Calculated properties

low-density a-InGaZnO4 (ρ = 5.53 g/cm³), In atom (with a share of the trapped electrons; neighbours O at 2.11, 2.25 and 2.32 Å; nearest metal Ga at 3.12 Å; 3.23 Å from the defect) at interstitial H (charge -1; as a hydroxyl; nearest metals Ga at 2.3 Å, Ga at 2.4 Å, Ga at 3.0 Å, Ga at 3.0 Å and Ga at 3.1 Å) by r²SCAN ΔSCF (remark: not checked against measurements; a learned potential made the glass; metals trap two of the electrons, and in HSE06 such forms are almost never as stable as charge +1; includes a lasting rearrangement of the glass; without the cell's charged background, about 0.2 eV higher per unit of positive charge) → ΔE_B(In 3d) with respect to the pristine-film In average -0.40 eV